We ran derived from the RPA on the spins' coupling (on r2SCAN+U's orbitals) on SrMn4O8 (C2/m) and found that its lead of the best antiparallel order over parallel spins by the RPA is 0.5 meV per magnetic atom.